Formula & Space group & Method & Result \\
\hline
Zr6Fe5Co & Immm & r²SCAN & mean Bader charge (Zr) 1.25 e; mean Bader charge (Fe) -1.25 e; mean Bader charge (Co) -1.25 e \\
CsLaMgSe3 & Cmcm & r2SCAN+rVV10 & volume 34 Å³ per atom \\